First-principles data

Crystal & Symmetry & Case & Functional & Theoretical band gap [eV] & measured \\
\hline
silver sulfide (Ag2S) & P212121 & (001) surface, 10.6 Å thin film & r2SCAN+D3(BJ) & 0.41 & bulk Ag2S (P21/c): band gap 1.1 eV (approximate) \\
Mg8Pt4Pd2ZnIn & P2/m & - & DFT-r2SCAN & 0.00 & - \\